DFT results

crystal; space group; theory; remark; net moment [μB/atom]
CeZr2GeO8; I-42m; r2SCAN+rVV10; -; 0.00
CdZn4Te5; I-4; HSE; -; 0.00
Y2ZnTe; Cmcm, #63; r²SCAN; the magnetic order is undecided; 0.11
Mg(N3)2; Fddd, #70; HSE; -; 0.00
Sr3Ir4Ga4; I-43m, #217; r²SCAN; -; 0.00
Li4Sr2MgGe2N6; C2/m, #12; r²SCAN; -; 0.00
YRhGa3Ge; Cmcm; r²SCAN; -; 0.00
Al2Te4O11; Pc; HSE; -; 0.00
AlB2-type CrB2; -; r²SCAN; -; 0.00
MgCrFe2B4; Pmmm; GGA-PBEsol; -; 0.00
ordered Sr0.75Ca0.25TiO3; Pm, #6; HSE; -; 0.00
Cu2GeSeS2; Cc, #9; r2SCAN+rVV10; -; 0.00